crystal & symmetry & case & method & remark & result \\
\hline
gaseous GeF(hmds) & - & name: (bis(trimethylsilyl)amido)fluorogermanium & r2SCAN-D4//ωB97X-D3(BJ) & not checked against measurements & vertical ionization potential 8.65 eV; adiabatic ionization energy 8.12 eV; vertical electron affinity (VEA) 0.36 eV; adiabatic electron affinity EA_ad 0.79 eV; anion vertical detachment energy 1.32 eV \\
Cu(111) (clean surface) & - & C atom (bonded to H and 2 C, and to Cu of the surface; one of 4 alike) of intact adsorbed CpH, areal coverage of 1.14 per square nanometer & r2SCAN ΔSCF on r2SCAN+rVV10 geometries & not checked against measurements & core-level C 1s binding-energy shift (relative to C bonded to H and 2 C in gaseous CpH, a mean over 4 such atoms, after adding the adsorbate-free surface's work function) -1.28 eV; initial-state part of the C 1s shift (relative to C bonded to H and 2 C in gaseous CpH, a mean over 4 such atoms, after adding the adsorbate-free surface's work function) 2.04 eV; final-state (screening) part of the C 1s shift (relative to C bonded to H and 2 C in gaseous CpH, a mean over 4 such atoms, after adding the adsorbate-free surface's work function) -3.32 eV \\
aqueous Al-O scission with the HF/H₃O⁺ pair as the etchant (AlCl₂(H₂O)-OAl(OH)₂(H₂O) cluster for Al₂O₃) & - & 3 extra explicit H2O, [preassociated etchant] = 1 M, via initial coordination of the entering group to the metal & r2SCAN-D4/SMD//B3LYP-D4 & this method missed its lab check; the change with temperature is unreliable; the metal has fewer neighbors than in many solids, so may react far more easily than its film; the metal may hold too few waters; ωB97M-V's barriers on metals are below measured ones; forms with a further bridge, which can be much lower, were left out & log10 of the per-bond transition state theory rate in s⁻¹ at 80 °C with 1 M preformed etchant complex 6.6 \\
single Bi adatom on diamond(111):H with every top C atom bearing one H & - & - & r2SCAN+rVV10 & - & adatom–H bond length (shortest) at the most stable site 3.11 Å; perpendicular height over the clean surface's highest atom, in the most favorable site 2.84 Å; Bader charge q in the most favorable site 0.01 e; abs(ms) of the adatom from Hirshfeld partitioning, lowest-energy adsorption site 2.79 Bohr magnetons \\
amorphous In-Ga oxide (In:Ga = 1:5) & - & O atom (neighbours Ga at 1.85 Å (which has 5 O), Ga at 1.88 Å (4 O), Ga at 2.10 Å (5 O)), defect-free, quenched sample 6, 1 eV broadening, energy scale calibrated to ZnO's measured peak & r2SCAN with half a core hole & not checked against measurements; a learned potential made the glass & O K-edge XAS peak cross-section (1st of 4 peaks) 1.20 Mb; O K-edge absorption cross section at the 2nd of 4 peaks 1.03 Mb; maximum cross-section of the 3rd of 4 peaks in the O K-edge absorption spectrum 0.99 Mb; σ_abs at the 4th of 4 O K-edge maxima 0.53 Mb \\
amorphous In-Ga oxide (In:Ga = 3:1) & - & O atom (bonded to 3 In at 2.11 to 2.17 Å), defect-free, quenched sample 6 & HSE06 on r2SCAN geometries & such values missed their lab check; a learned potential made the glass & oxygen-17 quadrupolar coupling C_Q 4.72 MHz \\
a 6-atom Zn cluster on bare ZrN(100) & - & unreacted with the surface & r2SCAN+rVV10 & this method missed its lab check; a larger cell may hold a lower, longer shape; the program warned about an electronic state; the flat form isn't level & relative energy of the upright or heaped isomer with respect to the flat-lying isomer 0.24 eV \\
the reaction CH3CH2I* → C2H5* + I* on Ru(0001) precovered with 1.3 hfac per nm² & - & 1.59 nm² cell, hfac: hexafluoroacetylacetonate & harmonic transition-state theory on RPBE//rev-vdW-DF2 & any barrier to entering the layer is left out; further bonds break past the saddle & log10 of the reactive uptake coefficient at 300 °C, excluding site blocking by the layer -0.6 \\
InP & - & point defect P_In, μ_tot(q = +1) = 1 μB, μ_tot(q = 0) = 0 μB, q = 0 in a metastable atomic configuration & DD-r2SCAN & such values missed their lab check & Eem for electron capture at q = +1 (vertical, if radiative) 0.11 eV; vertical defect-to-conduction-band transition energy, initial charge 0 0.53 eV; vertical emission energy for radiative hole capture at charge state 0 0.95 eV; vertical optical transition energy for hole ionization at q = +1 1.37 eV \\
Al₃Sc & Pm3̄m, #221 & point defect Os_Sc, chemical potentials bounded by the elemental phases or spontaneous vacancy formation, competing compounds not considered & optB86b-vdW on r2SCAN geometries & not checked against measurements & solution energy of Os under Al-rich conditions, relative to bulk Os 0.48 eV; solution energy of Os under Sc-rich conditions, relative to bulk Os 2.40 eV \\
reaction (Cp)* → CHCHCHCHCH* on Co/Si-terminated CoSi2(110) & - & - & r2SCAN+rVV10//rev-vdW-DF2 & not checked against measurements & reaction energy relative to isolated adsorbed species, without coadsorbate interactions -0.09 eV \\
GaP & - & (N_P + Mg_Ga) complex, charge -1, C3v symmetry, local vibrational mode: the highest of 3, 2-fold degenerate & HSE06 at r2SCAN's lattice & - & ω_harm (64-site cell, 1 k-point) 531 cm^-1 \\
S-substituted AlAs (F-43m, As-site dopant fraction 6.25%, dopant concentration 1.4×10²¹ cm⁻³) & - & periodic charge-neutral doping, pristine r2SCAN lattice constants, SOC not included & HSE06 on r2SCAN geometries & this method missed its lab check & computed ΔEg on doping (host-like band edges) 0.000 eV \\
cubic Y₂O₃ & Ia3̄, #206 & point defect Sb_Y, Y site type: 6 × O at mean 2.28 Å, spin polarization 1 μB at q = -3 and 0 μB at q = -4 & DFT (r2SCAN) & it has rearranged away from the named sites; one charge is never the lowest (negative U); the same atoms are lower as another defect; such energies were too low in their lab check & vertical defect-to-conduction-band transition energy, initial charge -4 1.31 eV \\
monoclinic ZrO₂ & - & point defect Cl_O, 3-fold Zr-coordinated O site, mean distance 2.09 Å, total magnetic moment 0 μB for q = +3 and 1 μB for q = +2, metastable configuration for q = +2 & DFT (r2SCAN) & it has rearranged away from the named sites; the same atoms are lower as another defect; one charge is never the lowest (negative U); one vibration describes it poorly; one charge would lose its carrier to a band; the host also self-traps holes; such barriers missed their lab check, and real ones can be far lower & classical barrier to hole trapping by the defect in charge state +2, from configuration-coordinate curves 0.74 eV \\
S diffusion along the coincidence interface of Ir(111) with two sheets of graphene & - & cell matching 13:16, misorientation 13.9°, strain on graphene -0.5%/-0.5% & r2SCAN+rVV10 & the same calculation in r2SCAN missed its lab check; an idealized interface & [1̄01] diffusion activation energy, migration plus any defect formation 0.90 eV; [12̄1] diffusion activation energy, migration plus any defect formation 0.90 eV; activation energy in the easiest direction minus the bulk value -2.03 eV; lowest grain-boundary diffusion activation energy relative to bulk, including the segregation energy -5.60 eV \\